Calculated properties

H segregated to the Σ11 (332)[1-10] symmetric tilt GB in face-centred cubic Cu (interstitially segregated, 3.34 solute atoms per square nanometre) was studied in r²SCAN, where its nearest-neighbour H–Cu spacing (minimum) equals 1.74 Å, its Bader charge of the H solute equals -0.30 e and its normal expansion relative to the clean grain boundary equals 0.07 Å.